DFT results

Zr2OsCu (space group P4/mmm, No. 123)
functional: MACE-MPA-0 (machine-learned potential)
average volume per atom: 17.7 Å³/atom